First-principles data

[rev-vdW-DF2] HI adsorbed on the Al/Cu-terminated (001) surface of η2-CuAl, indexed with b < c < a (remark: some starts fell apart, so it may be short-lived): shortest I-Al distance (adsorbate I, surface Al) = 3.10 angstrom, intramolecular I–H bond length of the adsorbed species = 1.66 angstrom